DFT results

[rev-vdW-DF2] otherwise H-terminated Si0.75Ge0.25(001)-(2×1), band of the Si-Si stretch of SiH3 bonded to Si (mixed with the motion of the slab's own bonds; 2 modes per cell) at the reacting site after the step Si2H6(g) → SiH3* + SiH3* (at the two atoms of one dimer (bare Si and bare Si)), simulation cell of 2.4 nm² (remark: the product may have lower forms): average length of the stretching bonds = 2.345 angstrom
[r2SCAN+rVV10] α-cristobalite SiO2(101) with 4.9 single silanols per nm², band of the Si-O stretch of OH bonded to Si (mixed with the motion of the slab's own bonds; the lower in wavenumber of 2 such; 2 modes per cell) at the reacting site after the step O-H* + SiMe3(OMe) → O-SiMe2(OMe)* + CH4, 1.6 nm² cell (remark: the product may have lower forms): average length of the stretching bonds = 1.624 angstrom, Cartesian interatomic force constant along the bond = 26.9 eV/Å², relative contribution of the named vibration to the band = 69 %
[rev-vdW-DF2] hydroxylated monoclinic HfO2(001), with 7.6 bridging OH per nm², band of the antisymmetric Hf-O stretch of OH bonded to two Hf (one mode per cell) at the reacting site after the step O-H* + O-MoO2Cl* → (O)2MoO2* + HCl (earlier: MoO2Cl2 binds at O-H and loses Cl as HCl), 1.1 nm² cell (remark: the product may have lower forms): average length of the stretching bonds = 2.047 angstrom
[r2SCAN+rVV10] bare (111)-oriented Rh, band of the C-O stretch of O bonded to C and Rh (one mode per cell) at the reacting site after the step CoCp(CO)2 → Co(C5H5)(CO)* + CO*, simulation cell of 1.0 nm² (remark: the product may have lower forms): average length of the stretching bonds = 1.237 angstrom, Cartesian interatomic force constant along the bond = 50.9 eV/Å²
[GGA-PBEsol] bare (111)-oriented Al, band of the antisymmetric Si-C stretch of CH3 bonded to Si (mixed with the rock of CH3 bonded to Si; 2 modes per cell) at the reacting site before the step SiMe3* → SiMe2* + Me* (earlier: SiMe3(NMe2) dissociates at its bond to NMe2), simulation cell of 1.1 nm²: average length of the stretching bonds = 1.893 angstrom
[GGA-PBEsol] (0001)-oriented β-Si3N4 with 6.0 NH2 and 6.0 NH surface species per nm², band of the Si-C stretch of CH3 bonded to Si (mixed with the symmetric Si-N stretch of NH bonded to two Si; one mode per cell) at the reacting site after the step N-H* + SiMe3Cl → N-SiMe3* + HCl, simulation cell of 1.5 nm² (remark: the product may have lower forms): average length of the stretching bonds = 1.878 angstrom
[GGA-PBEsol] bare (10-10) surface of AlN, band of the Al-N stretch of N bonded to Al and two C (one mode per cell) at the reacting site after the step Hf(NMe2)4 → Hf(NMe2)3* + NMe2*, simulation cell of 0.9 nm² (remark: the product may have lower forms): average length of the stretching bonds = 1.893 angstrom
[GGA-PBEsol] OH-terminated amorphous InGaZnO4 (6.9 OH nm⁻²), band of the Zn-O stretch of O bonded to two Ga and two Zn (mixed with the Zn-C stretch of CH2 bonded to C and Zn; one mode per cell) at the reacting site after the step O-H* + ZnEt2 → O-ZnEt* + C2H6, simulation cell of 1.2 nm² (remark: one small patch, and a learned potential made the glass; the product may have lower forms): average length of the stretching bonds = 1.922 angstrom
[r2SCAN+rVV10] Si(100)-(2×1) with coadsorbed OH and H (one pair per dimer, all OH along one edge of the dimer row), band of the Si-O stretch of OH bonded to Hf and Si (one mode per cell) at the reacting site before the step O-H* + O-HfCl3* → (O)2HfCl2* + HCl (earlier: HfCl4 binds at O-H and loses Cl as HCl), simulation cell of 1.2 nm²: average length of the stretching bonds = 1.721 angstrom, Cartesian interatomic force constant along the bond = 16.1 eV/Å²
[rev-vdW-DF2] H-capped In0.5Ga0.5P(001)-(2×2), band of the P-H stretch of PH bonded to Ga, In and P (one mode per cell) at the reacting site before the step Zn(CH3)2(g) + H* → ZnCH3* + CH4(g) (at a surface P atom; with one H on each dimer), simulation cell of 1.3 nm²: average length of the stretching bonds = 1.427 angstrom
[rev-vdW-DF2] bare (100) surface of MgO, band of the symmetric Si-C stretch of CH3 bonded to Si (mixed with the Si-C stretch of CH3 bonded to Mg and Si; one mode per cell) at the reacting site after the step SiMe3(NMe2) → SiMe3* + NMe2*, simulation cell of 1.4 nm² (remark: the product may have lower forms): average length of the stretching bonds = 1.881 angstrom
[GGA-PBEsol] In2O3(111) (bixbyite, hydroxylated, 3.4 bridging OH/nm²), band of the Hf-O stretch of OH bonded to Hf and In (mixed with the In-O stretch of OH bonded to Hf and In; one mode per cell) at the reacting site after the step O-H* + HfCl4 → O-HfCl3* + HCl, simulation cell of 1.8 nm² (remark: the product may have lower forms): average length of the stretching bonds = 2.116 angstrom